Simulation summary

WC predicts that a neutral Hg monovacancy (V_Hg) in cadmium mercury zinc sulfide CdHgZn2S4 (space group P-42m) (32 atoms per supercell) (remark: doubtful: the moment doesn't fit the electron count, so bands are partly filled on this k-mesh) has a cell spin magnetic moment of 0.987 μB and a largest atomic spin magnetic moment of 0.174 μB.